HSE03+SOC predicts that tetragonal Lu2GeMoO8 in I-4 (fixed La2GeMoO8 cell) has a calculated band gap of 3.4 eV.

DFT-LDA gives monoclinic BaAg2TiF8 in P2/m a calculated smallest direct gap of 1.934 eV.

r2SCAN meta-GGA predicts that rhombohedral Rb3AuC4N4 in R3c (fixed K3AuC4N4 cell) has a mean distance to the nearest neighbour of 1.673 Å and a mean distance from the Rb site to its 8 nearest neighbours of 3.038 Å.

r2SCAN meta-GGA predicts that Mg5OSe4 in Immm has a calculated band gap of 2.0 eV.

DFT-LDA predicts that rhombohedral ordered In0.5Ga1.5NAs in R3m has a density of states within about 0.2 eV of the Fermi level of 0.250 states/eV per atom.

OFR2 gives hexagonal Zr2S in P6_3/mmc (uniaxial strain ∥ [0001]: +1.5%) a calculated band gap of 0.0 eV.

TM gives famatinite Cu3SbS4 in I-42m (+1.6% equibiaxial strain in (100)) a calculated band gap of 0.0 eV. In experiments on unstrained Cu3SbS4 (famatinite, I-42m), the band gap is 0.74 eV (298 K).

GGA-PBEsol predicts that orthorhombic PbSi4C in Imm2 has a density of states within about 0.2 eV of the Fermi level of 0.288 states/eV per atom.